Ag12Al5In [No. 189] by DFT (PBEsol) => cell volume per atom 16.5 Å³/atom
CaO6SnTe [No. 149], uniaxially strained by +2% along [1-100] by MACE-MPA-0 (machine-learned potential) => cell volume per atom 14.1 Å³/atom